Computed values

Formula, System, Functional, Remark, Result
gas-phase reaction Zr(CH3)2Cp2 → Zr(CH3)2Cp + Cp, -, r2SCAN-D4//PBE0-D3(BJ), not checked against measurements, "heat of reaction, ΔH, at 298 K 407.7 kJ mol⁻¹"
Ni vacancy in amorphous Ni55W45, average over sites, RPBE on r2SCAN geometries, not checked against measurements; a learned potential made the glass; sites were chosen for an easy hop of the host's atom, vacancy hopping barrier through exchange with a neighbouring Ni atom 0.72 eV
gas-phase dissociative ionization e⁻ + AlH3(PMe3) → AlH3 + PMe3⁺ + 2 e⁻, -, r2SCAN-D4//ωB97X-D3(BJ), not checked against measurements, 0 K thermochemical limit for the reaction 8.75 eV
amorphous SiO2 with 4.1 OH per nm², "reaction O-H* + Ru(dmbd)(CO)3 → O-Ru(CO)3(dmbd·H)* (Ru(dmbd)(CO)3 = tricarbonyl(2,3-dimethylbutadiene)ruthenium) at a full inhibitor layer of bis(dimethylamino)dimethylsilane (bound by SiMe2(NMe2)2 + H* → SiC4H12N* + C2H7N; 2.1 per nm²), less one molecule per cell,, 1.45 nm² cell", HSE06-D3(BJ)//r2SCAN+rVV10, not checked against measurements; one patch of a glass that a learned potential made; the reference layer relaxed to a lower form; the slab has a lower form, "apparent activation energy relative to the separated reactants 1.44 eV; surface reaction barrier starting from the adsorbed state 2.15 eV; reaction energy with the products still adsorbed, referenced to the separated reactants -0.20 eV"
monoclinic zirconium dioxide, "N_O–H_i complex, charge +1, spin 1/2, on the O site with 3 Zr at a mean 2.09 Å, about C1 symmetry, nucleus: Zr with 6 O at 2.10 to 2.22 Å, 1 N at 2.22 Å and 1 H at 2.38 Å, 2.22 Å from the atom with the most spin", DFT-HSE06, this charge is never the stable one; the isotropic part lacks core polarization, axial hyperfine parameter b of ⁹¹Zr (defined by A∥ = a + 2b) -1.55 MHz
the gas-phase reaction CdI2 → CdI + I, -, ωB97M-V//PBE0-D3(BJ), -, "bond dissociation enthalpy, ΔH_298 275.8 kJ mol⁻¹; Gibbs free energy change of the reaction at 298 K and 1 bar 235 kJ mol⁻¹; Gibbs free energy change of the reaction at 500 K and 1 bar 205 kJ mol⁻¹; Gibbs free energy change of the reaction at 700 K and 1 bar 175 kJ mol⁻¹"
"substrate-free ultrathin film of anatase-type TiO2 (parent space group I41/amd, (112) orientation, 4 cation layers)", no adsorbates, one-shot HSE06 on r2SCAN+rVV10 orbitals and geometries, this method missed its lab check; the k-mesh can miss a band edge, ionisation potential from the bulk valence band maximum averaged over the two faces 8.86 eV
BBB(a) → B2(a) + B(a) on the Si-terminated (111) face of NiSi2, -, optB88-vdW//rev-vdW-DF2, the same calculation in rev-vdW-DF2 missed its lab check; the surface itself rearranges; the top lies below the separated reactants or products, energy barrier for the surface reaction from the adsorbed initial state 0.76 eV